First-principles data

Compound, Case, Method, Remark, Result
freestanding (001)-oriented monoclinic HfO2 (P21/c) thin film with a thickness of 8 cation layers, "O → 2 F substitution, 2 per 26 Å² on each side", r²SCAN+rVV10, not checked against measurements; the k-mesh can miss a band edge, ionisation energy (mean of both faces) 9.53 eV; electron affinity (mean of both faces) 4.90 eV; calculated band gap (counting any surface states) 4.63 eV
free-standing (111) slab of polar orthorhombic (Pca21) ZrO2 with 5 cation layers, "ε_biaxial = +3%, bare slab, polar axis ∥ [001]", one-shot HSE06 on r²SCAN+rVV10 orbitals and geometries, not checked against measurements; the k-mesh can miss a band edge, ionisation energy (polarization's positive face) 7.26 eV; ionisation energy (polarization's negative face) 7.64 eV; electron affinity (polarization's positive face) 2.34 eV; electron affinity (polarization's negative face) 2.72 eV; calculated band gap (counting any surface states) 4.92 eV
a free-standing (-101) film of 8 cation layers cut from monoclinic (P21/c) Hf0.5Zr0.5O2, "Hf and Zr in alternate planes, with 3 HCl taken up on each face per 35 Å² cell", r²SCAN+rVV10, the same calculation in HSE06 missed its lab check; sensitive to the arrangement of H; the k-mesh can miss a band edge, "ionisation energy (from the bulk band edge, mean of both faces) 8.45 eV"